Computed values

VAgAl (space group P4/nmm, no. 129)
functional: DFT (PBEsol)
atomic volume: 14.9 Å³/atom

ordered Mg0.25Cd0.75S (space group P-43m, no. 215)
functional: r2SCAN meta-GGA
remark: no self-trapped carrier was found
EST(h⁺): 0.00 eV